Calculated properties

We ran r²SCAN+rVV10 on the reaction Ge-Ge + HCl → Ge-Cl + H-Ge of one molecule with one Ge-Ge bond in glassy GeSe (at one 2.5 Å bond picked as typical, with the attacked Ge bonded to 3 Se and 1 Ge, and the leaving Ge to 4 Ge at angles of 82°, 107° and 112° to the bond, before the molecule comes) (remark: a learned potential made the glass) and found that its Bader charge on the attacked Ge atom is 0.71 e and its atoms-in-molecules (AIM) net charge of the leaving germanium is 0.08 e.